Simulation summary

TiPd2 (I4/mmm, tetragonal), ε_[100] = -3%, uniaxial
functional: LDA
calculated band gap: 0.00 eV

C28H32ZnO9 (C2, monoclinic), using the C28H32CdO9 cell parameters
functional: HSE06+D3
calculated band gap: 3.78 eV

KSbF6 (Fm-3m, cubic), uniaxial [001] strain of +1.5%, laterally clamped
functional: PBEsol
calculated band gap: 5.34 eV

ZrTi2Pt3Si3 (P3m1)
functional: M08-SO
calculated band gap: 3.76 eV